Simulation summary

With r2SCAN+U, we obtain for manganese(II) metasilicate garnet a mean Bader basin volume (Mn) of 9.7 Å³, a mean Bader basin volume (Si) of 2.8 Å³ and a mean Bader basin volume (O) of 12.7 Å³.

With r2SCAN meta-GGA, we obtain for ordered Ta2Sn0.5Ge0.5C (P-6m2, hexagonal) a mean Bader basin volume (Ta) of 13.4 Å³, a mean Bader basin volume (Sn) of 23.5 Å³, a mean Bader basin volume (Ge) of 19.3 Å³ and a mean Bader basin volume (C) of 11.5 Å³.